When hafnium titanate (HfTiO₄) (No. 7) (under uniaxial strain of -1.5% in the [001] direction) is calculated with DFT-r2SCAN, the elastic strain energy is 2.660 meV atom⁻¹ and the σ (uniaxial, tension positive) is -5.045 GPa.